the gas-phase protolysis RhCl(CO)2 + CH3SH → Rh(CH3S)(CO)2 + HCl by ωB97X-D3(BJ) => length of the new rhodium–sulfur bond in the first reaction product 2.26 Å, Mayer bond order of the new Rh-S bond in the first product 0.79, q_Hirshfeld(Rh) in product 1 0.16 e, distance between the newly bonded H and Cl atoms in the second product 1.28 Å, Mayer bond order between the newly bonded H and Cl atoms in the second product 0.99